DFT results

crystal; case; functional; remark; ¹⁷O quadrupolar coupling constant C_Q [MHz]
amorphous In-Ga mixed oxide with a molar In-to-Ga ratio of 2:1; O atom (bonded to 1 In and 2 Ga at 1.83 to 2.27 Å), sample 7, generated by quenching, no defect introduced; r2SCAN with semicore states; "such values missed their lab check; a learned potential made the glass"; 5.34